XeBr2 (Pmma) | r2SCAN+rVV10 | crystal density: 4.04 g/cc | E_coh: 1.05 eV per atom
Sc2Te3 (C2/c), no spin | r2SCAN+rVV10 | crystal density: 5.29 g/cc | E_coh: 4.59 eV per atom [measured: Sc2Te3 (hexagonal): density 5.29 g/cm³ (298 K); Sc2Te3 (phase not stated): cohesive energy 4.38 eV per atom (heats of formation)]